Calculated properties

A neutral Sb vacancy in Bi1 Ga1 In1 Sb1 (space group R3m) (28-atom cell, from the pure elements) was studied in PW91 (remark: doubtful: it includes the strain energy of another functional's geometry), where its formation energy E_f equals 0.93 eV.

Within LDA, trigonal K2GeF6 is found to have a calculated electronic band gap of 6.28 eV.

Janus PtSSe (space group P3m1) was studied in optB88-vdW (remark: doubtful: it includes the strain energy of another functional's geometry), where its ΔHf equals -0.41 eV/atom.

Within PET-OMat-S (machine-learned potential), a 2D sheet of ordered Sn0.5Ge0.5Te1.5Se0.5 (remark: doubtful: the cell and its end members may not have kept one structure) is found to have a mixing energy relative to isostructural SnGeSe4 and SnGeTe4 sheets of 15.05 meV atom⁻¹.